First-principles data

According to HSEsol, Tl24Zn7SnCl40 (I-4m2) has a calculated E_gap of 3.24 eV.
According to derived from HSE06, and from the study of self-trapping (r2SCAN, with the carrier's self-interaction removed), with any spin-orbit correction, CaTiTeO6 (P312) has a calculated band gap (including any spin-orbit correction) minus the self-trapped electron level depth of 3.20 eV.
At the G0W0@r2SCAN (with r2SCAN's spin-orbit coupling added) level, CdZn2Te3 (Cc) shows a calculated spin-orbit-corrected G0W0 minimum direct gap of 1.96 eV and a calculated G0W0+SOC direct–fundamental gap difference of 0.00 eV.
According to HSE06, Ra4In6O13 (Iba2) has an electron complexity factor (HSE06) of 1, a HSE06 electron effective mass along the lightest direction of 0.25 mₑ, a HSE06 electron effective mass along the heaviest direction of 0.26 mₑ, a minimum same-k energy spacing from the lowest conduction band to the next near the conduction band minimum in HSE06 of 1.73 eV, an assured n-type complexity factor calculated with the HSE06 hybrid functional of 1 and an assured m*_DOS,e (HSE06) of 0.25 mₑ.
At the r2SCAN+D4 level, ZrNbTe4 (C2/m) shows a bulk modulus B of 27 GPa.
According to r2SCAN+rVV10, Sr2Ni2GeN (Immm) has a bulk modulus B of 82 GPa.
At the r2SCAN+U level, SrV3O8 (C2/m) shows a formation energy per atom of -2.63 eV per atom.
At the r2SCAN+rVV10 level, Ca3AsN (Pm-3m) shows a ρ_calc of 3.30 g/cm3 and a cohesive energy of the solid of 4.22 eV per atom.